Calculated properties

DD-r2SCAN gives Li_i-Au_Si in silicon-I (lowest-energy structure taken separately for each charge) (remark: the spin is unsure) a relaxation volume (charge +1, Fermi level at the valence band top) of 9.6 Å³, a relaxation volume (charge +1, Fermi level at the conduction band bottom) of 6.9 Å³, a slope of the formation energy with tensile biaxial strain in the (001) plane (charge +1, Fermi level at the valence band top) of -75 meV/%, a slope of the formation energy with tensile strain under uniaxial stress along [110] (charge +1, Fermi level at the valence band top, minimum over orientations) of -37 meV/% and a slope of the formation energy with tensile strain under uniaxial stress along [110] (charge +1, Fermi level at the valence band top, maximum over orientations) of -33 meV/%.
r²SCAN gives Sc_Si-P_Si in 4H-silicon carbide in No. 186 (lowest-energy structure taken separately for each charge) (remark: not checked against measurements) a relaxation volume (charge 0) of 7.0 Å³, a slope of the formation energy with tensile biaxial strain in the (001) plane (charge 0) of -240 meV/%, a slope of the formation energy with tensile strain under uniaxial stress along [100] (charge 0, minimum over orientations) of -119 meV/% and a slope of the formation energy with tensile strain under uniaxial stress along [100] (charge 0, maximum over orientations) of -83 meV/%.
r²SCAN predicts that Hf on Al's site next to Y on Al's site in alpha-Al2O3 in R-3c (in its lowest form at each charge) (remark: not checked against measurements) has a relaxation volume (charge -1, Fermi level at the valence band top) of 28.7 Å³, a relaxation volume (charge -1, Fermi level at the conduction band bottom) of 20.7 Å³, a slope of the formation energy with tensile biaxial strain in the (001) plane (charge -1, Fermi level at the valence band top) of -807 meV/%, a slope of the formation energy with tensile strain under uniaxial stress along [100] (charge -1, Fermi level at the valence band top, minimum over orientations) of -326 meV/% and a slope of the formation energy with tensile strain under uniaxial stress along [100] (charge -1, Fermi level at the valence band top, maximum over orientations) of -250 meV/%.
r²SCAN gives N_i in zinc-blende gallium arsenide (lowest-energy structure taken separately for each charge) a relaxation volume (charge 0) of 11.3 Å³, a slope of the formation energy with tensile biaxial strain in the (001) plane (charge 0, minimum over orientations) of -121 meV/%, a slope of the formation energy with tensile biaxial strain in the (001) plane (charge 0, maximum over orientations) of 65 meV/%, a slope of the formation energy with tensile strain under uniaxial stress along [110] (charge 0, minimum over orientations) of -59 meV/% and a slope of the formation energy with tensile strain under uniaxial stress along [110] (charge 0, maximum over orientations) of 81 meV/%.
r²SCAN gives W_Hf-Mg_Hf in monoclinic hafnium oxide (lowest-energy structure taken separately for each charge) (remark: not checked against measurements) a relaxation volume (charge 0) of -6.1 Å³, a slope of the formation energy with tensile biaxial strain in the (001) plane (charge 0) of 105 meV/% and a slope of the formation energy with tensile strain under uniaxial stress along [100] (charge 0) of 27 meV/%.
HSE predicts that Ga on Al's site next to interstitial N in wurtzite AlN in P63mc (in its lowest form at each charge) (remark: not checked against measurements) has a relaxation volume (charge +2, Fermi level at the valence band top) of 14.4 Å³, a relaxation volume (charge +2, Fermi level at the conduction band bottom) of 28.4 Å³, a slope of the formation energy with tensile biaxial strain in the (001) plane (charge +2, Fermi level at the valence band top) of -40 meV/%, a slope of the formation energy with tensile strain under uniaxial stress along [100] (charge +2, Fermi level at the valence band top, minimum over orientations) of -20 meV/% and a slope of the formation energy with tensile strain under uniaxial stress along [100] (charge +2, Fermi level at the valence band top, maximum over orientations) of -5 meV/%.
HSE gives Sn on Si's site next to a vacancy of Si in α-quartz SiO2 in P3221 (in its lowest form at each charge) (remark: depends on the cell's size; energies and stresses disagree on it; not checked against measurements) a relaxation volume (charge 0) of -4.1 Å³.
DD-r2SCAN predicts that Zn_Ga-Cd_Ga in zinc-blende gallium phosphide in No. 216 (lowest-energy structure taken separately for each charge) (remark: not checked against measurements) has a relaxation volume (charge 0) of 7.8 Å³, a slope of the formation energy with tensile biaxial strain in the (001) plane (charge 0, minimum over orientations) of -78 meV/%, a slope of the formation energy with tensile biaxial strain in the (001) plane (charge 0, maximum over orientations) of 4 meV/%, a slope of the formation energy with tensile strain under uniaxial stress along [110] (charge 0, minimum over orientations) of -68 meV/% and a slope of the formation energy with tensile strain under uniaxial stress along [110] (charge 0, maximum over orientations) of 72 meV/%.